First-principles data

When the reaction ZrCp(NMe2)3 → Zr(C5H5)(NMe2)2* + NMe2* (ZrCp(NMe2)3 = (cyclopentadienyl)tris(dimethylamido)zirconium) on bare TiN(100) slab (cell footprint 1.16 nm²) is calculated with optB88-vdW//r2SCAN+rVV10 (remark: r2SCAN+rVV10 missed its lab check on barriers; a higher saddle may lie on the way; a structure isn't fully relaxed; crowded by its periodic images), the activation energy from the adsorbed state is 0.82 eV and the energy of the transition state with respect to the separated reactants is -1.43 eV.
We ran optB88-vdW//r2SCAN+rVV10 on the reaction O-H* + SiCl4 → O-SiCl3* + HCl on amorphous HfO2 with 6.7 OH per nm² (1.19 nm² cell) (remark: r2SCAN+rVV10 missed its lab check on barriers; a lower path may exist; an adduct forms first, over the path's highest saddle; one patch of a glass that a learned potential made; the saddle may be that of another motion) and found that its activation energy from the adsorbed state is 0.64 eV, its transition-state energy (relative to the separated reactants, after an earlier step) is -0.66 eV and its transition-state energy of an earlier step on adsorption (relative to the separated reactants) is -0.15 eV.